binary-encounter-Bethe (BEB) theory on Hartree-Fock orbitals with an ωB97M-V threshold gives gaseous RuH(iPr-amd)(CO)2 (name: dicarbonyl(N,N'-diisopropylacetamidinato)hydridoruthenium) (remark: not checked against measurements) an ionization rate constant K_iz for Maxwellian electrons at T_e = 2 eV of 9e-16 m³/s, an ionization rate constant K_iz for Maxwellian electrons at T_e = 3 eV of 6.2e-15 m³/s, an ionization rate constant K_iz for Maxwellian electrons at T_e = 5 eV of 3.9e-14 m³/s and an ionization rate constant K_iz for Maxwellian electrons at T_e = 10 eV of 2.1e-13 m³/s.